1. Ag2Ga2SeTe3 [Fmm2]: DFT (PBEsol) formation energy -0.1 eV per atom
2. Sc2GaN3 [P-3m1], on the lattice of Sc2AlN3: DFT (PBE) c33 456.6 GPa, c44 102.5 GPa, ν_H 0.272, longitudinal wave speed c_L in a polycrystal 8.722 km/s, transverse sound velocity v_t of the polycrystalline aggregate 4.884 km/s, Debye temperature derived from elastic moduli 739.4 K
3. 3C-SiC [F-43m], +3.6% uniaxial strain along [110], other dimensions held: MACE-MPA-0 (machine-learned potential) E_strain 19.53 meV per atom, uniaxial stress (+ tensile, − compressive) 16.05 GPa
4. MnClI, 2D slab: DFT (PBE) (remark: not the ground state) net magnetization 1.7 Bohr magnetons per atom